Calculated properties

According to rev-vdW-DF2//r2SCAN+rVV10, the removal of one surface atom as LaF3(g) on initially bare hexagonal La2O3(0001), after replacing 1.7 O per nm² by 2 F each (1.20 nm² cell) (remark: not checked against measurements; an upper bound) has an energy cost of removal at the easiest site found, with any ligands abstracted from the surface of 5.84 eV.

According to r2SCAN+rVV10, a regular Al-O bond near the interface of Al2O3 on As-terminated In0.5Ga0.5As(001) (1.0 Å into the amorphous Al2O3 from interface 1, the upper As-terminated (001) face of In0.5Ga0.5As against Al2O3, total charge 0, reaction: Al-O + HCl → Al-Cl + H-O) (remark: one path at one site in one model; the bonds that change differ from those named; an end point may not be fully relaxed; more than one step, with one saddle converged; the path dips below its start; not checked against measurements) has an ETS − EIS of 1.21 eV.

At the DFT (LDA) level, Sr4Sn3O10 (#14) (remark: this method missed its lab check; the Ruddlesden-Popper cell can't hold tilts that may lower it) shows a calculated band-gap energy of 2.54 eV.

According to hybrid DFT (HSE06), F on O's site next to Hf on Y's site in cubic Y2O3 (Ia-3) (charge -2, spin 1, on the Y site with 6 O at a mean 2.28 Å, about C1 symmetry, nucleus: Y with 6 O at 2.23 to 2.39 Å, 3.8 Å from the atom with the most spin) has an integrated spin magnetization in the atom's Voronoi volume of 0.140 electrons, a s contribution to the site's PAW-sphere spin magnetisation of 0.006 electrons, a local p-channel spin population (PAW-sphere projection) of 0.022 electrons, a d-orbital spin population in the atom's PAW sphere of 0.065 electrons and a f component of the site's PAW-sphere spin magnetisation of 0.004 electrons.

According to ωB97X-D3(BJ), the reactant complex (RC) of the protolysis ScCl3(g) + CH3SH(g) → Sc(CH3S)Cl2(g) + HCl(g) (singlet) has a H–Cl separation for the bond created by the reaction of 3.45 angstrom and a Mayer bond order of the H–Cl bond formed in the reaction of 0.00.

At the DFT (r2SCAN) level, Os on Ti's site in TiSi2 (Cmcm) (remark: not checked against measurements) shows a dissolution energy of Os with elemental bulk Os and Ti as reference states of 2.83 eV.

According to hybrid DFT (HSE06), Tc_Si in β-silicon nitride (net spin 2 μB at charge -3 and 3 μB at charge -4, in a metastable form at charge -3) (remark: one charge is never the lowest (negative U); an unsure charge correction) has a mass-weighted atomic displacement between the relaxed -3 and -4 charge states of 4.48 amu^½ Å and a largest single-atom relaxation between charge states -3 and -4 of 0.71 angstrom.

At the r2SCAN-D4/SMD//B3LYP-D4 level, the aqueous cleavage of the Ge-O bond of Ge(GeH3)3-OH (a cluster model of germanium) by F⁻ (3 further explicit waters, etchant at 1 mol/L, associative path) (remark: this method missed its lab check; rough, as its top isn't a saddle) shows a log10 of the reaction rate per bond in 1/s from the Eyring equation at 25 °C with 1 M etchant of 0.0.

According to r2SCAN on r2SCAN+rVV10 geometries, reacted TiBr4 (split into Br2Ti (on Mo) and 2 × Br (on Mo)) on bare Mo(110) (coverage 0.89 per nm²) (remark: other products may be lower) has an electron work function (EWF) with adsorbate of 4.22 eV.

At the RPBE//r2SCAN+rVV10 level, the reaction O-H* + O-Zn(OH)* → (O)2Zn* + H2O (condensation; following O-H* + ZnMe2 → O-ZnMe* + CH4 and then O-ZnMe* + H2O → O-Zn(OH)* + CH4; the grafted Zn is bonded to one O and one OH of the surface) on hexagonal wurtzite ZnO(0001) surface hydroxylated with 5.6 bridge-bonded OH per nm² (1.08 nm² cell) (remark: not checked against measurements; may be largely strain; the polar slab has an unscreened field) shows an Ea of 0.93 eV, a reverse reaction barrier relative to the adsorbed product state of -0.03 eV and an overall energy barrier including desorption (largest rise from any state to a later one) of 1.54 eV.

According to r2SCAN+rVV10, an individual Ge atom on the (111) surface of Rh (remark: not checked against measurements; the slab's magnetism may be an artefact) has an atomic adsorption energy with respect to the isolated atom (negative means binding) of -5.392 eV.

At the ωB97M-V//ωB97X-D3(BJ) level, gaseous CoEt(CO)4 (name: tetracarbonyl(ethyl)cobalt) shows an E(cation//cation) − E(cation//neutral) of -0.87 eV.

At the RPBE on rescaled r2SCAN geometries level, the V_Al–He complex in niobium trialuminide (NbAl3) (#139) (the lowest of the inequivalent Al sites, He next to 4 Nb and 8 Al) (remark: not checked against measurements) shows a binding energy of interstitial helium to the vacancy excluding ZPE (positive for attraction) of 2.23 eV and an Eb(He–vacancy) for interstitial He (positive = bound, incl. r²SCAN ZPE) of 2.28 eV.

At the r2SCAN + T-matrix and Boltzmann transport level, Sn_P in zinc-blende aluminum phosphide (#216) (charge +1, 2 unpaired electrons, no free-carrier scattering, 1e20 defects/cm³, 300 K, relaxation-time approximation) (remark: this method missed its lab check on dopants that give free carriers; the defect's scattering is probably a little low; leaves out scattering by the defect's spin or reorientation; rough, as its electronic state depends on the k-points) shows a frequency below which phonons carry 50% of the heat of 4.1 THz and a phonon mean free path (MFP) at which cumulative κ reaches 50% of the total of 46 nm.

According to hybrid DFT (HSE06), the (Ca_La + Ca_La) complex in rhombohedral LAO (#167) (in its lowest form at each charge) (remark: rough, as the host's stress is far from linear; the supercell may bias an open shell's anisotropy; a charge isn't stable at this strain; not checked against measurements) has a CTL (+1/0) referenced to the valence band edge, cell volume changed hydrostatically by -1.5% of -0.207 eV, a CTL (+1/0) referenced to the valence band edge, cell volume changed hydrostatically by +1.5% of -0.317 eV, a thermodynamic transition level ε(+1/0) relative to the valence band maximum under +2% biaxial strain in the (001) plane of -0.218 eV, a CTL (+1/0) from the valence band edge at -1% strain, [100] uniaxial loading, most favourable orientation of -0.384 eV and a CTL (+1/0) from the valence band edge at +1% strain, [100] uniaxial loading, most favourable orientation of -0.288 eV.

At the DFT (r2SCAN) level, the (Mg_Si + P_C) complex in 4H-silicon carbide (in its lowest form at each charge) (remark: the spin is unsure; not checked against measurements) shows a relaxation volume ΔV_rel of the +1 charge state, Fermi energy at the valence band edge of 17.5 Å³, a relaxation volume in charge state +1 with the Fermi level at the conduction band minimum of 17.9 Å³, a gradient of formation energy against tensile biaxial strain, (001) plane, charge +1, p-type limit (EF at VBM) of -534 meV/%, a dE_f/dε for uniaxial stress ∥ [100] (ε > 0 in tension, q = +1, EF = E_VBM, min. over orientations) of -213 meV/% and a formation energy change per unit tensile strain under [100] uniaxial stress, highest value over orientations, q = +1, EF at the valence band maximum of -213 meV/%.

At the rev-vdW-DF2 level, the band of the Ga-O stretch of O bonded to Ga and Si (mixed with the Si-O stretch of O bonded to Ga and Si; 2 modes per cell) at the reacting site after the step O-H* + O-SiH2(NHtBu)* → (O)2SiH2* + tBuNH2 (earlier: SiH2(NHtBu)2 binds at O-H and loses NHtBu as tBuNH2) on a-InGaZnO4 terminated by OH at an areal density of 6.9 nm⁻² (1.2 nm² cell) (remark: such values missed their lab check in r2SCAN+rVV10; one small patch, and a learned potential made the glass; the product may have lower forms) shows an intensity-weighted mean harmonic frequency of 520 1/cm.

At the RPBE on rescaled r2SCAN geometries level, a freestanding [2-1-10]-oriented nanowire, 1.35 nm in diameter, of Al3Ir (#194) (40 atoms per repeat, as Al30Ir10) (remark: not checked against measurements) shows an excess energy with respect to bulk at 0 K of 0.405 eV atom⁻¹ and a (E − E_bulk)/A at 0 K (A the nominal surface area) of 1.40 J/m2.

According to rev-vdW-DF2//r2SCAN+rVV10, the ligand transfer F* + AlCl(CH3)2 → Cl* + AlF(CH3)2, which hands Cl to a top Cd atom (originally bonded to 7 F) on CdF2(111) (1.50 nm² cell) (remark: not checked against measurements) has a relative energy of the most stable bound configuration found, referenced to the separated reactants of -2.63 eV and a ΔE_reaction, most strongly bound state found to noninteracting products of 1.66 eV.

At the PBEsol on r2SCAN geometries level, Pd impurity in trinickel silicide (Ni3Si) (#221) (rich limits set by the pure elements or spontaneous vacancies, ignoring other compounds) (remark: not checked against measurements) shows an activation energy for interstitial diffusion at equilibrium under Ni-rich conditions, referenced to the most stable site of 4.85 eV and an activation energy for interstitial diffusion at equilibrium under Si-rich conditions, referenced to the most stable site of 5.56 eV.

According to RPBE//rev-vdW-DF2, atomic O adsorbed on Ir(111) precovered with 1.9 hfac per nm² (1.61 nm² cell, hfac: hexafluoroacetylacetonate) (remark: the same calculation in rev-vdW-DF2 missed its lab check on clean surfaces) has an E_f (vs. H2O(g), H2(g)) of 1.03 eV.

At the DFT (r2SCAN) level, cleavage on the (100) plane of RuTi (Pm-3m) (cut between atomic planes 1.53 Å apart, with Ti outermost on one side and Ru on the other) (remark: r2SCAN probably overstates the clean faces' magnetism) shows a cohesive stress at a rigid separation of 0.15 Å of 22.4 GPa, a cohesive stress at a rigid separation of 0.3 Å of 35.9 GPa, a cohesive stress at a rigid separation of 0.45 Å of 42.2 GPa, a cohesive stress at a rigid separation of 0.6 Å of 43.6 GPa, a cohesive stress at a rigid separation of 0.8 Å of 41.3 GPa and a cohesive stress at a rigid separation of 1.05 Å of 32.8 GPa.

At the HSE06-D3(BJ)//r2SCAN+rVV10 level, the reaction SnH3* + H* → SnH2* + H2(g) (elimination from an adsorbed fragment; the group's H leaves with the other site's H) at two bonded surface atoms (Ge-SnH3 and Ge-H) on otherwise H-covered Ge(110) (1.36 nm² cell) (remark: not checked against measurements) shows a reaction energy with products at infinite separation of 1.29 eV, a pre-desorption reaction energy (to adsorbed products) of 1.19 eV and a product desorption energy of 0.10 eV.

According to r2SCAN with semicore states, a Zn atom (bonded to 4 O at 1.92 to 2.19 Å) in amorphous In-Zn-O with In:Zn = 1:2 (defect-free, quenched sample 6) (remark: such values missed their lab check; a learned potential made the glass) has a ⁶⁷Zn quadrupolar coupling constant C_Q of -23.2 MHz.

At the transition-state theory with Eckart tunneling on r2SCAN-D4//ωB97X-D3(BJ) level, the homogeneous gas-phase protolytic reaction between AlH(CH3)2 and CH3CH2OH producing AlH(CH3CH2O)(CH3) and CH4 (remark: the same calculation in ωB97M-V missed its lab check on rates; overstated, as the saddle lies below the reactants) shows a log₁₀ of the rate coefficient in cm³ molecule⁻¹ s⁻¹ at 100 °C in the high-pressure limit of -9.8, a log₁₀ of the rate coefficient in cm³ molecule⁻¹ s⁻¹ at 200 °C in the high-pressure limit of -10.8, a log₁₀ of the rate coefficient in cm³ molecule⁻¹ s⁻¹ at 300 °C in the high-pressure limit of -11.5 and a log₁₀ of the rate coefficient in cm³ molecule⁻¹ s⁻¹ at 400 °C in the high-pressure limit of -11.9.

At the TASK level, an O vacancy near the a-Al2O3/ZnO(11-20) interface (3.8 Å into the ZnO from interface 1, at a site bonded to 4 Zn) (remark: one site in one model; the same calculation in HSE06 missed its lab check) shows a trap energy ET − EV for the +2/0 transition, with respect to the ZnO valence band of 0.63 eV.

At the ωB97M-V/C-PCM//B3LYP-D4 level, the aqueous cleavage of the Si-O bond of Si(OH)2-O in the ring Si(OH)2O(SiH2O)4 (a cluster model of SiO2) by two HF (3 further explicit waters, etchant at 1 mol/L, its parts already together, associative path) (remark: this method missed its lab check) shows a free energy of activation ΔG_act (25 °C, max. rise from reactants or any prior minimum) of 60.3 kJ/mol and a decadic logarithm of the Eyring–Polanyi rate per bond in s⁻¹ at 25 °C with the pre-formed etchant complex at 1 mol dm⁻³ of 2.2.

According to PBEsol on r2SCAN geometries, an additional zirconium atom in the amorphous Cu50Ta50 matrix (relaxed from the largest voids, mean over sites) (remark: not checked against measurements; a learned potential made the glass; other atoms move most in some hops) has an E_sol at the TS of the minimum-barrier hop (vs. bulk Zr) of 1.91 eV.

According to B2GP-PLYP-D3(BJ)//ωB97X-D3(BJ), gaseous Cr(CO)4(N2) (name: tetracarbonyl(dinitrogen)chromium) (remark: this method's vertical and adiabatic electronic energies are in an impossible order, so at least one is poor) has a first vertical ionization energy of 8.80 eV.

At the binary-encounter-Bethe (BEB) theory on Hartree-Fock orbitals with an ωB97M-V threshold level, gaseous AlH2(OMe) (name: dihydrido(methoxo)aluminium) (remark: this method missed its lab check) shows a peak total electron-impact ionisation cross-section of 7.94 Å².

At the rev-vdW-DF2//r2SCAN+rVV10 level, the etch step *NH + HCl(g) → Cl (on 2 Mo) + *NH-H (HCl splitting its H-Cl bond; once the site has reacted with 1 HCl) on clean β-Mo2N(001) surface (1.44 nm² cell) (remark: not checked against measurements; a barrierless path may exist; a higher saddle may lie on the way; a lower path may exist; its electronic state is in doubt; r2SCAN+rVV10's magnetism here may be an artefact; the saddle covers only a later part of the step; the surface is metastable, as it has a lower form) shows an activation energy referenced to the starting configuration of the path of 1.40 eV and a transition-state energy vs. reactants at infinite separation of -0.91 eV.

According to ωB97M-V/SMD//B3LYP-D4, OH⁻-induced Si–Si cleavage of Si(SiH3)F2-SiH3 in water (cluster model for Si) (1 further explicit water, etchant at 1 mol/L, associative path) (remark: this method missed its lab check; no saddle was found, so a constrained structure stands in for it; with so few waters the separated reactants lie too high, so the etchant seems too reactive) has a ΔEel(separated reactants → TS1, Si–O formation + H transfer) of -19.2 kJ/mol.